DFT results

Compound	Symmetry	System	Theory	Result
TiGeO4	No. 88	-	MACE-MPA-0 (machine-learned potential)	volume 10 Å³ per atom
Ca2Al3Si4 (calcium aluminum silicide)	No. 4	neutral aluminum vacancy (7-fold site), 36 atoms per supercell	GGA-PBEsol	density of states within about 0.4 eV of the Fermi level 0.351 states/eV per atom
InGa3Al8As12	Cm	-	GFN1-xTB (tight binding)	bulk modulus 65 GPa
HfSnGe2O8	No. 65	-	GGA-PBEsol	transverse speed of sound in a polycrystal 3.882 km/s; elastic Debye temperature 581.3 K